DFT results

At the harmonic transition-state theory on optB88-vdW//rev-vdW-DF2 level, CH3CH(CH3)OH* → CH3CH(CH2)OH* + H* on Mo(110) already carrying 8.0 × 10¹⁴ Cl adatoms/cm² (cell cross-section 1.12 nm^2) (remark: the same calculation in rev-vdW-DF2 missed its lab check on clean surfaces' barriers; the layer rearranges into a higher form than its reference, and a lower one may exist; the barrier may be too high, as the path starts above the reactants' lowest state; may be too fast, as any rise to the separated fragments isn't counted) shows a base-10 logarithm of the forward reaction rate constant in s⁻¹ at 200 °C of -4.8, a base-10 logarithm of the forward reaction rate constant in s⁻¹ at 300 °C of -1.8 and a base-10 logarithm of the forward reaction rate constant in s⁻¹ at 400 °C of 0.3.
At the harmonic transition-state theory on RPBE//rev-vdW-DF2 level, the reaction chd* → cyclo[CH2CHCHCHCHCH]* + H* on Ru(0001) precovered with 11.8 H per nm² (1.02 nm² cell, chd: 1,3-cyclohexadiene) (remark: may be too fast, as any rise to the separated fragments isn't counted) shows a base-10 logarithm of the forward reaction rate constant in s⁻¹ at 200 °C of 9.9, a base-10 logarithm of the forward reaction rate constant in s⁻¹ at 300 °C of 10.4 and a base-10 logarithm of the forward reaction rate constant in s⁻¹ at 400 °C of 10.8.
According to harmonic transition-state theory on r²SCAN+rVV10//rev-vdW-DF2, N2O(ads) → NO(ads) + N(ads) on Rh(111) at a CO precoverage of 9.9 nm⁻² (cell cross-section 1.01 nm^2) (remark: the same calculation in rev-vdW-DF2 missed its lab check on clean surfaces' barriers; the barrier may be too high, as the path starts above the reactants' lowest state; the barrier may be too low, as DFT didn't follow the whole path; an earlier saddle may be higher; the slab's lower magnetic state isn't used) has a base-10 logarithm of the forward reaction rate constant in s⁻¹ at 200 °C of 3.6, a base-10 logarithm of the forward reaction rate constant in s⁻¹ at 300 °C of 5.1, a base-10 logarithm of the forward reaction rate constant in s⁻¹ at 400 °C of 6.1, a log10 of the reverse reaction rate per site in s⁻¹ at unit coverages and 300 °C of -1.4 and a log10 of the probability of reaction per impinging gas molecule at 300 °C, provided the layer does not block it of -4.3.
According to harmonic transition-state theory on rev-vdW-DF2, H loss from adsorbed Si3H8 to give SiH3SiHSiH3* and H* on the Co/Si termination of CoSi(100) after preadsorption of 3.4 CH2CHCH2/nm² (cell cross-section 1.17 nm^2) (remark: this method missed its lab check on clean surfaces' barriers; the layer rearranges into a higher form than its reference, and a lower one may exist; it may split as it lands) has a base-10 logarithm of the forward reaction rate constant in s⁻¹ at 200 °C of 8.0, a base-10 logarithm of the forward reaction rate constant in s⁻¹ at 300 °C of 8.7 and a base-10 logarithm of the forward reaction rate constant in s⁻¹ at 400 °C of 9.2.
According to harmonic transition-state theory on rev-vdW-DF2, the reaction Al(N(CH3)2)F2* → Al(N(CH3)2)F* + F* on Al-terminated D023-ZrAl3(110) (remark: this method missed its lab check on barriers) has a base-10 logarithm of the forward reaction rate constant in s⁻¹ at 200 °C of 8.3, a base-10 logarithm of the forward reaction rate constant in s⁻¹ at 300 °C of 9.2, a base-10 logarithm of the forward reaction rate constant in s⁻¹ at 400 °C of 9.8, a log10 of the reverse reaction rate per site in s⁻¹ at unit coverages and 300 °C of 10.9 and a log10 of the reaction probability per gas-surface collision at 300 °C of 0.0.
At the harmonic transition-state theory on rev-vdW-DF2 level, the reaction AlH2(hfac)* → AlH2* + hfac* on Al/Cu-terminated θ-CuAl2(101) (hfac: hexafluoroacetylacetonate) (remark: this method missed its lab check on barriers; the saddle has no imaginary mode on a rigid slab; the surface itself rearranges; the barrier may be too low, as DFT didn't follow the whole path; DFT didn't follow the whole path) shows a base-10 logarithm of the forward reaction rate constant in s⁻¹ at 200 °C of -1.2, a base-10 logarithm of the forward reaction rate constant in s⁻¹ at 300 °C of 1.3, a base-10 logarithm of the forward reaction rate constant in s⁻¹ at 400 °C of 3.1 and a log10 of the reaction probability per gas-surface collision at 300 °C of -0.5.
At the harmonic transition-state theory on r²SCAN+rVV10//rev-vdW-DF2 level, the surface reaction SiClI_ads → SiCl_ads + I_ads on NiSi(010) terminated by both Ni and Si atoms (axis convention b < a < c) (remark: the same calculation in rev-vdW-DF2 missed its lab check on barriers) shows a base-10 logarithm of the forward reaction rate constant in s⁻¹ at 200 °C of 9.6, a base-10 logarithm of the forward reaction rate constant in s⁻¹ at 300 °C of 10.2, a base-10 logarithm of the forward reaction rate constant in s⁻¹ at 400 °C of 10.6 and a log10 of the reverse reaction rate per site in s⁻¹ at unit coverages and 300 °C of 7.0.
At the harmonic transition-state theory on optB88-vdW//rev-vdW-DF2 level, the reaction Ir(C2H4)2(acac)* → Ir(C2H4)2* + acac* on Ir(111) precovered with 5.6 NH per nm² (1.61 nm² cell, acac: acetylacetonate) (remark: the same calculation in rev-vdW-DF2 missed its lab check on clean surfaces' barriers; the layer has a lower arrangement that the search missed; the search may have missed a lower arrangement of the layer; may be too fast, as any rise to the separated fragments isn't counted) shows a base-10 logarithm of the forward reaction rate constant in s⁻¹ at 200 °C of 8.8, a base-10 logarithm of the forward reaction rate constant in s⁻¹ at 300 °C of 9.7, a base-10 logarithm of the forward reaction rate constant in s⁻¹ at 400 °C of 10.2 and a log10 of the probability of reaction per impinging gas molecule at 300 °C, provided the layer does not block it of 0.0.
At the harmonic transition-state theory on RPBE//rev-vdW-DF2 level, the surface reaction Al(Me-amd)(C2H5)(ads) → Al(Me-amd)(ads) + C2H5(ads) on RuAl(110) (Al/Ru termination) (Me-amd: N,N'-dimethylacetamidinate) shows a base-10 logarithm of the forward reaction rate constant in s⁻¹ at 200 °C of 13.0, a base-10 logarithm of the forward reaction rate constant in s⁻¹ at 300 °C of 13.1, a base-10 logarithm of the forward reaction rate constant in s⁻¹ at 400 °C of 13.1 and a log10 of the reverse reaction rate per site in s⁻¹ at unit coverages and 300 °C of 8.4.
According to harmonic transition-state theory on r²SCAN+rVV10//rev-vdW-DF2, the reaction Ti(CH3)2Cp2* → Ti(CH2)(CH3)Cp2* + H* on Si/Ti-terminated Ti5Si3(0001) (remark: the same calculation in rev-vdW-DF2 missed its lab check on barriers; run without spin, with rev-vdW-DF2's change with spin added; the program warned about an electronic state; only an estimate, as no saddle converged) has a base-10 logarithm of the forward reaction rate constant in s⁻¹ at 200 °C of 7.5, a base-10 logarithm of the forward reaction rate constant in s⁻¹ at 300 °C of 8.5, a base-10 logarithm of the forward reaction rate constant in s⁻¹ at 400 °C of 9.2 and a log10 of the reaction probability per gas-surface collision at 300 °C of 0.0.
At the harmonic transition-state theory on optB88-vdW//rev-vdW-DF2 level, the reaction dmap* → CH3N(CH3)CH2C(CH3)O* + H* on Al/Ni-terminated NiAl(110) precovered with 2.4 dmap per nm² (1.64 nm² cell, dmap: 1-dimethylamino-2-propoxide) (remark: the same calculation in rev-vdW-DF2 missed its lab check on clean surfaces' barriers; the layer rearranges into a higher form than its reference, and a lower one may exist; the layer has a lower arrangement that the search missed) shows a base-10 logarithm of the forward reaction rate constant in s⁻¹ at 200 °C of 1.3, a base-10 logarithm of the forward reaction rate constant in s⁻¹ at 300 °C of 3.1 and a base-10 logarithm of the forward reaction rate constant in s⁻¹ at 400 °C of 4.4.
At the harmonic transition-state theory on r²SCAN+rVV10//rev-vdW-DF2 level, adsorbed Co(CO)3(NO) splitting into adsorbed Co(CO)2(NO) and adsorbed CO on the Si-terminated (111) facet of CoSi2, precovered with 5.4 CH3 nm⁻² (cell cross-section 1.12 nm^2) (remark: the same calculation in rev-vdW-DF2 missed its lab check on clean surfaces' barriers; the surface itself rearranges; may be too fast, as any rise to the separated fragments isn't counted) shows a base-10 logarithm of the forward reaction rate constant in s⁻¹ at 200 °C of 3.2, a base-10 logarithm of the forward reaction rate constant in s⁻¹ at 300 °C of 4.8 and a base-10 logarithm of the forward reaction rate constant in s⁻¹ at 400 °C of 5.9.
According to harmonic transition-state theory on r²SCAN+rVV10//rev-vdW-DF2, the reaction Al(N(CH3)2)2(acac)* → Al(N(CH3)2)2* + acac* on Al-terminated Ni2Al3(10-11) (acac: acetylacetonate) (remark: the same calculation in rev-vdW-DF2 missed its lab check on barriers; the saddle has no imaginary mode on a rigid slab) has a base-10 logarithm of the forward reaction rate constant in s⁻¹ at 200 °C of 1.4, a base-10 logarithm of the forward reaction rate constant in s⁻¹ at 300 °C of 3.5, a base-10 logarithm of the forward reaction rate constant in s⁻¹ at 400 °C of 5.0, a log10 of the reverse reaction rate per site in s⁻¹ at unit coverages and 300 °C of 4.6 and a log10 of the reaction probability per gas-surface collision at 300 °C of 0.0.
According to harmonic transition-state theory on optB88-vdW//rev-vdW-DF2, the surface reaction SiHCl3(ad) → SiHCl2(ad) + Cl(ad) on the Si termination of tetragonal WSi2(112) in the presence of preadsorbed Si (14.5 atoms per nm²) (cell cross-section 1.24 nm^2) (remark: the same calculation in rev-vdW-DF2 missed its lab check on clean surfaces' barriers; an adsorbed state may be short-lived; the search may have missed a lower arrangement of the layer; the saddle is mainly another motion than the bond's breaking) has a base-10 logarithm of the forward reaction rate constant in s⁻¹ at 200 °C of 8.3, a base-10 logarithm of the forward reaction rate constant in s⁻¹ at 300 °C of 9.0 and a base-10 logarithm of the forward reaction rate constant in s⁻¹ at 400 °C of 9.5.
According to harmonic transition-state theory on r²SCAN+rVV10//rev-vdW-DF2, the reaction cyclo[C(CH)CCHCHCH]* → cyclo[CCCHCHCH]* + CH* on Si-terminated ZrSi2(021) (axes c < a < b) (remark: the same calculation in rev-vdW-DF2 missed its lab check on barriers; a much lower path may exist) has a base-10 logarithm of the forward reaction rate constant in s⁻¹ at 200 °C of -8.1, a base-10 logarithm of the forward reaction rate constant in s⁻¹ at 300 °C of -4.3, a base-10 logarithm of the forward reaction rate constant in s⁻¹ at 400 °C of -1.6 and a log10 of the reverse reaction rate per site in s⁻¹ at unit coverages and 300 °C of -4.8.
According to harmonic transition-state theory on RPBE//rev-vdW-DF2, the reaction Ti(CH3)2Cp2* → Ti(CH2)(CH3)Cp2* + H* on Si-terminated C54-TiSi2(111) precovered with 3.9 N(CH3)2 per nm² (cell cross-section 1.82 nm^2) (remark: the barrier may be too high, as the path starts above the reactants' lowest state; the layer rearranges into a higher form than its reference, and a lower one may exist; the search may have missed a lower arrangement of the layer; only an estimate, as no saddle converged; may be too fast, as any rise to the separated fragments isn't counted; the reactant is unbound in this method, so this means little) has a base-10 logarithm of the forward reaction rate constant in s⁻¹ at 200 °C of -30.3, a base-10 logarithm of the forward reaction rate constant in s⁻¹ at 300 °C of -23.1 and a base-10 logarithm of the forward reaction rate constant in s⁻¹ at 400 °C of -18.0.